* NbO5Ta (P21/m), -2.4% uniaxial strain parallel to [010]: DFT (PBE) directional harmonic mean hole mass ⟨1/mh*⟩⁻¹ 2.152 m0, E(ε) − E(0) 8.724 meV/atom, uniaxial stress (tension positive) -7.408 GPa
* Na2TeO3 (Pma2), -0.75% uniaxial strain along [100]: RPBE directional harmonic mean hole mass ⟨1/mh*⟩⁻¹ 1.905 m0